With PET-OMat-S (machine-learned potential), we obtain for As4 Ga5 In2 P3 (R3m, #160) a ΔH_f of -0.31 eV per atom. With HSE06, we obtain for As2 Fe1 Ir1 Rb1 (I-4m2, #119) a net magnetic moment μ of 0.52 μB per atom. With PBEsol, we obtain for C6 Si2 Ta1 W3 (P3m1, #156) (remark: without LO-TO splitting) a highest-frequency Γ mode without LO–TO splitting of 756 cm⁻¹. With LDA, we obtain for GaP (I4/m) (at 1 GPa) a density of states within about 0.2 eV of the Fermi energy of 0.342 states/eV per atom. Calculations on O3 Sr4 (P-43m, #215) with vdW-DF-C09 yield a highest Γ-point phonon frequency of the simulation cell of 373.6 cm⁻¹. Calculations on Co2 Cr1 S4 (P-42m, #111) with r²SCAN+rVV10 (remark: doubtful) yield a net magnetic moment μ of 0.51 μB per atom. With LAK, we obtain for TaNb2CN2 (Amm2) a density of states within about 0.2 eV of the Fermi energy of 0.458 states/eV per atom. Calculations on ordered ZnSe0.25S0.5Te0.25 (Pmm2, #25) with BEEF-vdW (remark: doubtful: it relaxed to a cell whose proportions differ from the given one's by over 8%) yield a hole effective mass (harmonic mean over directions) of 0.511 mₑ, a Hill shear modulus of 10.29 GPa, a polycrystalline Young's modulus (Hill) of 24.91 GPa, a highest Γ-point phonon frequency of the simulation cell of 281.7 cm⁻¹, a mixing energy relative to Zn4Se3Te and Zn4S3Te in the Pmm2 structure of 5.923 meV atom⁻¹ and a Poisson's ratio from the Hill-averaged bulk and shear moduli of 0.210.